gallium arsenide (GaAs), gallium-site manganese (Mn_Ga), charge -1, spin 5/2, about Td symmetry, nucleus: As with 3 Ga at 2.42 Å and 1 Mn at 2.51 Å, 2.51 Å from the atom with the most spin, mean of 4 alike by r²SCAN on HSE06 geometries => CQ(⁷⁵As) -90.8 MHz, integrated spin magnetization in the atom's Voronoi volume 0.017 electrons